Simulation summary

A neutral zinc-on-zirconium antisite defect in ZrCoZnIn (space group No. 216) (32-atom cell, from the pure elements) was studied in DFT-LDA (remark: doubtful: it includes the strain energy of another functional's geometry), where its defect formation energy equals 2.27 eV.
Within PET-MAD-S 1.6 (machine-learned potential), a tellurium-on-sulfur substitution in BaS<sub>2</sub> (barium disulfide) (space group No. 15) (1 in 16) is found to have a substitution energy of 0.79 eV.
The (110) surface of Li<sub>2</sub>O (lithium oxide) (space group No. 225) (11.3 Å film) was studied in vdW-DF3-opt1, where its calculated smallest direct gap equals 3.496 eV.
A magnesium-on-indium substitution in In<sub>2</sub>MnTeO<sub>8</sub> (space group No. 65) (1 in 4) was studied in DFT (PBEsol), where its net spin moment of the cell equals 5 μB and its largest spin moment on one atom equals 2.318 μB.
A (010) surface slab of CdGeN<sub>2</sub> (cadmium germanium nitride) (about 14 Å thick (on the ordered crystal's own axes)) was studied in HISS, where its ionization potential equals 6.89 eV.
Hf<sub>4</sub>FeGa (space group No. 124) was studied in DFT (PBEsol), where its bulk modulus equals 114 GPa.
Within r2SCAN+D3(BJ), CaBiSe<sub>2</sub>F (space group No. 129) is found to have a volume of 23.5 Å³ per atom.
Within r2SCAN meta-GGA, a bismuth-on-antimony substitution in Y<sub>2</sub>Sb (space group No. 139) (1 in 10) is found to have a density of states within about 0.4 eV of the Fermi level of 1.004 states/eV per atom.